formula	space group	system	method	result	observed
Nb8FeS9	R3m	far pair	r2SCAN meta-GGA	lattice constant a 9.894 Å; lattice constant c 19.82 Å; shortest distance between the two Fe atoms 3.513 Å	-
cubic NiMg3O4	Pm-3m	palladium-on-nickel substitution (Pd_Ni), substitution level 1/8	r2SCAN meta-GGA	lattice constant a 4.203 Å; mean distance from the doped site to its 6 nearest neighbours 2.197 Å; change in volume per atom 1.078 %	-
CaF2-type nickel disilicide	-	-	r2SCAN meta-GGA	lattice constant a 5.385 Å; density 4.885 g/cm³; mean distance to the nearest neighbour 2.332 Å; mean distance from Ni to its 8 nearest neighbours 2.332 Å	a = 5.395 Å (fluorite), density 4.83 g/cm³ (cubic, 298 K)
cubic AgAuZrMg	F-43m	hafnium-on-zirconium substitution (Hf_Zr), substitution level 1/8	r2SCAN meta-GGA	lattice constant a 6.690 Å; mean distance from the doped site to its 8 nearest neighbours 2.868 Å; change in volume per atom -0.231 %	-
monoclinic Sr2ZnNBi	P21/m	-	HSE06 hybrid DFT	lattice constant a 7.216 Å; lattice constant b 4.249 Å; lattice constant c 8.943 Å; density 5.927 g/cm³; mean distance to the nearest neighbour 2.336 Å; β of the conventional cell 108.7 °	-
hexagonal AlZnHf4N2	P-6m2	-	r2SCAN meta-GGA	lattice constant a 3.203 Å; lattice constant c 14.01 Å; density 11.13 g/cm³; mean distance to the nearest neighbour 2.401 Å; shortest distance between two atoms 2.222 Å	-
trigonal Mn3Ti	P3m1	-	DFT (PBEsol)	lattice constant a 4.645 Å; lattice constant c 7.647 Å	-
tetragonal Al3Fe4B2	P4/mmm	tin-on-aluminum substitution (Sn_Al) (next to 2 Al, 4 B and 8 Fe), substitution level 1/12	r2SCAN meta-GGA	lattice constant a 8.077 Å; lattice constant c 2.778 Å; mean distance from the doped site to its 14 nearest neighbours 2.514 Å; change in volume per atom 1.950 %	-
tetragonal Fe5Si3	I4/mcm	germanium-on-silicon substitution (Ge_Si) (next to 8 Fe and 2 Si), substitution level 1/12	DFT (PBEsol)	lattice constant a 8.762 Å; lattice constant c 4.571 Å; mean distance from the doped site to its 10 nearest neighbours 2.375 Å; change in volume per atom 0.900 %	-
cotunnite hafnia	Pnma	lutetium-on-hafnium substitution (Lu_Hf), substitution level 1/8	r2SCAN meta-GGA	lattice constant a 5.581 Å; lattice constant b 3.328 Å; lattice constant c 6.499 Å; mean distance from the doped site to its 9 nearest neighbours 2.342 Å; change in volume per atom 1.567 %	-
rhombohedral Zn3SrSb3	R-3	-	r2SCAN meta-GGA	lattice constant a 7.569 Å; lattice constant c 23.77 Å	-
orthorhombic Sn2CuAg5	Fmm2	-	r2SCAN meta-GGA	lattice constant a 9.437 Å; lattice constant b 12.01 Å; lattice constant c 10.22 Å	-